r²SCAN+rVV10 predicts that the reaction Zr* + 4 F* + 3 HI(g) → Zr vacancy + ZrFI3(g) + 3 HF(g) at a top Zr atom (originally bonded to 6 F; already out on the surface, 6.4 Å from its lattice site) on fluorinated monoclinic ZrO2(-111), with 18.0 F per nm² (in a rebuilt form of the surface, 1.33 nm² cell) (remark: this method missed its lab check on which materials etch; the surface has many rebuilt forms, and lower ones may exist; the surface is metastable, as it has a lower form) has an overall reaction energy per atom removed of 3.41 eV.